Computed values

Lu₄Ca₃O₉ in R32, (0001) face by DFT-r2SCAN -> surface energy 1.36 J/m2
zinc-blende gallium bismuthide, (100) face by r2SCAN+rVV10 -> surface energy 0.63 J/m2
CuGeAs₂ in I-42d, (112) face by DFT-r2SCAN -> surface energy 0.68 J/m2
BaCu2O2 in I41/amd, (001) surface by DFT-r2SCAN -> surface energy 0.77 J/m2
Cu₆CaGe₂ in Cmcm, (112) face by DFT-r2SCAN (remark: perhaps lowered by a distortion) -> surface energy 1.12 J/m2
ScNd₂Si₂ in P4/mbm, (001) face by DFT-r2SCAN -> surface energy 1.45 J/m2
SrGa2As2O7 in R32, (10-14) surface by DFT-r2SCAN -> surface energy 0.76 J/m2
Zn₃SeS₂ in Cc, (101) face by DFT-r2SCAN -> surface energy 0.50 J/m2
CuThAs₂ in P4/nmm, (112) face by DFT-r2SCAN -> surface energy 0.93 J/m2
GaCoTc in I4mm, (105) face by DFT-r2SCAN -> surface energy 2.03 J/m2
Ra3Lu4O9 in R-3m, (01-12) surface by DFT-r2SCAN -> surface energy 0.94 J/m2
half-Heusler niobium iron antimonide, (100) face, spin polarisation off by DFT-r2SCAN -> surface energy 2.41 J/m2
Cu₃GeTe₄ in I-42m, (213) face by r2SCAN+rVV10 -> surface energy 0.61 J/m2
W₇Ti in P4/mmm, (111) face by DFT-r2SCAN -> surface energy 3.81 J/m2
BaTaO3 in Pm-3m, (100) surface by DFT-r2SCAN -> surface energy 1.28 J/m2
ZnNi₁₂Fe₃ in P4/mmm, (112) face by DFT-r2SCAN -> surface energy 2.43 J/m2
Ti3V2Ge3 in P63/mcm, (10-12) surface by DFT-PBEsol -> surface energy 2.32 J/m2
Fe₆TiGe₆ in P6/mmm, (10-10) face by DFT-r2SCAN -> surface energy 1.48 J/m2
SnCu₃Te₄ in I-42m, (112) face by r2SCAN+rVV10 -> surface energy 0.53 J/m2
barium zinc oxysulfide in Cmcm, (150) face by DFT-r2SCAN -> surface energy 0.57 J/m2
GaCdCuS₃ in Cm, (100) face by DFT-r2SCAN (remark: may be polar) -> surface energy 0.59 J/m2
TaY₄N₅ in I4, (001) face by DFT-r2SCAN -> surface energy 1.12 J/m2
La2ZnNiO6 in R-3, (10-14) surface, no spin by r2SCAN+U -> surface energy 1.28 J/m2
low-cristobalite gallium orthophosphate, (101) face by DFT-r2SCAN (remark: perhaps lowered by a distortion) -> surface energy 0.94 J/m2
InPr₂H₂ in I4/mmm, (105) face by DFT-r2SCAN -> surface energy 1.13 J/m2
Ti₆Ge₂C in P-3m1, (01-13) face by DFT-r2SCAN -> surface energy 1.85 J/m2
MgEr₂Si₂ in P4/mbm, (211) face by DFT-r2SCAN -> surface energy 1.42 J/m2
Rb₂SiAs₂ in Ibam, (130) face by DFT-r2SCAN -> surface energy 0.21 J/m2
Cd₂Ca in Imma, (121) face by DFT-r2SCAN (remark: perhaps lowered by a distortion) -> surface energy 0.68 J/m2
Au₃Pa in Fm-3m, (211) face by DFT-r2SCAN -> surface energy 1.19 J/m2
Ti5CuBi3 in P63/mcm, (10-10) surface by r2SCAN+rVV10 -> surface energy 1.20 J/m2
ZnMg₂Se₂S in Cmc2₁, (110) face by DFT-r2SCAN -> surface energy 0.48 J/m2